Computed values

Task: estimate the DFT (r2SCAN) result for Cr on In's site in zinc-blende InAs (F-43m) (charge +1, 2 unpaired electrons) (remark: the host's gap nearly or wholly closes in this functional).
Answer: onsite force constant Φii of the chromium atom along any direction 9.6 eV/Å²